First-principles data

formula	space group	system	theory	result
KHO	#14	neutral v_O defect, 24-atom cell	DFT-HSE06	average nearest-neighbor outward relaxation at the defect site -0.952 Å; maximum host-atom displacement Δr_max 0.958 Å
VPt8(110) surface	#139	17.6 Å film	WC	density of states within about 0.2 eV of the Fermi energy 1.078 states/eV per atom